Simulation summary

| compound | space group | case | functional | remark | result |
|---|---|---|---|---|---|
| amorphous sp²-bonded BN | - | reaction B-N + H2 → B-H + H-N of one molecule with one B-N bond, at one 1.45 Å bond picked as typical, with the attacked B bonded to 3 N, and the leaving N to 3 B at angles of 116° and 130° to the bond | r2SCAN+rVV10 | not checked against measurements; the glass is a bond-switching model | pre-reaction complex (PRC) formation energy from the free gas molecule and the empty glass host 1.27 eV |
| CoSi2 | Fm-3m, No. 225 | B at the Si position | RPBE | not checked against measurements | ΔE_f relative to the most stable B site (Co-rich limit set by E_f = 0 for a native defect) 0.51 eV; ΔE_f relative to the most stable B site (Si-rich limit set by E_f = 0 for a native defect) 1.87 eV; formation energy above that of the most favorable B site, for chemical potentials at the middle of their allowed range 1.19 eV |
| gas-phase reaction Se(NHMe)2 → Se(NHMe) + NHMe | - | - | a collision-limit estimate on ωB97M-V//PBE0-D3(BJ) | not checked against measurements | upper limit of log10 k∞ (k∞ in s⁻¹) at 200 °C -3.1; upper limit of log10 k∞ (k∞ in s⁻¹) at 300 °C 0.8; upper limit of log10 k∞ (k∞ in s⁻¹) at 400 °C 3.6 |
| SiH2 adsorbed at the bare (100) facet of TiN | - | adsorbed as the whole molecule, 0.86 per square nanometre | RPBE | the same calculation in r2SCAN+rVV10 missed its lab check | adsorption energy, defined as E(adsorbate/surface) − E(surface) − E(free adsorbate) -2.16 eV |
| zinc-blende SiGe | F-43m, No. 216 | Tc at the Si position, atomically ordered alloy, net magnetization 2 μB/cell (q = +1), 1 μB/cell (q = 0) | DFT (r2SCAN) | one charge would lose its carrier to a band; such barriers missed their lab check, and real ones can be far lower | classical electron capture barrier at charge +1 from the configuration coordinate diagram 2.05 eV; ΔE_b for hole capture, q = 0 (classical, from potential energy curves along the configuration coordinate) 0.10 eV; Marcus-theory energy barrier to hole capture, initial charge 0 0.10 eV |
| dissociation step *Co(PF2)(PF3)2 → *Co(PF3)2 + *PF2 on the (110) facet of CoAl terminated by both Al and Co | - | - | harmonic transition-state theory on optB88-vdW//rev-vdW-DF2 | the same calculation in rev-vdW-DF2 missed its lab check on barriers; no saddle, as the path falls straight to the products | log10 of the reverse reaction rate per site in s⁻¹ at unit coverages and 300 °C 8.1 |
| one added water molecule (whole or as two hydroxyls) in amorphous In-Ga oxide (In:Ga = 1:2) | - | at a site beside a void where it rests at charge 0 as two hydroxyls, with O bonded to In at 2.20 Å, In at 2.42 Å, In at 2.51 Å, and O bonded to Ga at 1.94 Å, Ga at 2.00 Å | DFT (r2SCAN) | a learned potential made the glass; not checked against measurements, and a related check on crystals missed; one site in one model | reaction energy for dissociation of the molecule into two hydroxyls -0.24 eV |
| amorphous InGaZnO4 | - | O atom (neighbours Ga at 1.98 Å (which has 5 O), In at 2.08 Å (4 O), In at 2.16 Å (6 O), In at 2.32 Å (7 O); 4.0 Å from the defect) at an O vacancy (charge +2; the missing O was bonded to 1 In, 2 Ga and 1 Zn; nearest metals Ga at 2.2 Å, Ga at 2.2 Å, In at 2.3 Å, Zn at 2.7 Å and In at 3.3 Å), 1 eV broadening, energy scale calibrated to ZnO's measured peak | LAK with a full core hole on r2SCAN geometries | such values missed their lab check; a learned potential made the glass | X-ray absorption onset E_onset at the O K edge (0.25 Mb criterion) 531.70 eV; O K-edge XAS centroid (528–548 eV) 538.84 eV; O K-edge XANES peak energy (peak 1 of 2) 534.1 eV; O K-edge XAS peak position (peak 2 of 2) 538.9 eV |
| CHCCH(ads) → CHCC(ads) + H(ads) on tetragonal MoSi2(110) (Mo/Si termination) | - | - | rev-vdW-DF2 | this method missed its lab check; a much lower path may exist | E_a from the adsorbed reactant 1.64 eV |
| Ta((CH3)3CN)(NH3) adsorbed on N-terminated ε-TaN(10-11) | - | - | optB88-vdW//rev-vdW-DF2 | the same calculation in rev-vdW-DF2 missed its lab check | ΔE_form (ref. Ta(s), CH4(g), NH3(g), H2(g)) 0.30 eV |
| hexagonal La2O3 | P-3m1, No. 164 | Ti at the La position, μ_i = μ_i(pure element) for every species | r2SCAN with HSE06 band edges | not checked against measurements | formation energy for E_F in the middle of the band gap 0.72 eV; favoured charge state with the Fermi energy at the middle of the band gap 1 e |
| Al3YN4 | Cm, No. 8 | W at the Al position, atomically ordered alloy, substitution at the 2a Wyckoff site, 4 neighbouring N atoms, average site–N distance 1.96 Å | r2SCAN with HSE06 band edges | not converged with the cell's size; spin-orbit coupling matters here, and is left out; less sure for a partly filled d or f shell; a charge may not be stable; the host's gap may be too narrow | transition level ε(0/+) measured from the VBM 2.89 eV; donor ionization energy (0/+) 0.82 eV; acceptor ionization energy (-/0) 3.08 eV; transition level ε(-/0) measured down from the CBM 0.62 eV |
| gas-phase BFI fragmenting into BI and atomic fluorine | - | - | ωB97M-V//ωB97X-D3(BJ) | not checked against measurements | ΔE_diss(0 K) 5.61 eV |
| gas-phase dissociative ionization e⁻ + AlMe(SiMe3) → Al(SiMe3) + CH3⁺ + 2 e⁻ | - | - | ωB97M-V//ωB97X-D3(BJ) | not checked against measurements | thermodynamic threshold energy at 0 K 11.87 eV |
| amorphous 10:1:1 indium-gallium-zinc oxide | - | O atom (bonded to 3 In and 1 Ga; 3.21 Å from the defect) at interstitial H (charge -1; as H on metal; nearest metals In at 1.8 Å, In at 1.9 Å, Ga at 3.1 Å, Ga at 3.3 Å and In at 3.3 Å) | DFT (r2SCAN) | such values missed their lab check; a learned potential made the glass; usually not the lowest form at this charge; includes a lasting rearrangement of the glass; the sign means little, as η is near 1 | ¹⁷O quadrupole coupling constant (C_Q) -2.43 MHz; electric field gradient asymmetry parameter 0.95 |
| CuAu-ordered AlGaAs2 | P-4m2, No. 115 | Pb at the Ga position, chemically ordered alloy | DD-RSH-CAM | - | nearest-neighbour distance d_NN of Pb (neighbour: As), charge +1 2.64 Å; displacement of Pb from the lattice site in charge state +1 0.01 Å; nearest-neighbour distance d_NN of Pb (neighbour: As), charge 0 2.72 Å; displacement of Pb from the lattice site in charge state 0 0.08 Å; nearest-neighbour distance d_NN of Pb (neighbour: As), charge -1 2.78 Å; displacement of Pb from the lattice site in charge state -1 0.42 Å |